First-principles data

crystal	space group	system	theory	density of states within about 0.4 eV of the Fermi level [states/eV per atom]
AlTaV	#74	neutral vanadium-on-Ta antisite, supercell of 36 atoms	MS-B86bl	0.816
N8Sc5Ti3	#166	Ta incorporated on the Sc sublattice (site 3 of 3), 1 in every 10 substituted	r2SCAN+SOC	0.286